DFT results

We ran DFT (PBEsol) on Hf4N3 in I4/mmm ((001) biaxial strain, ε = -1%) and found that its volume is 12.8 Å³/atom.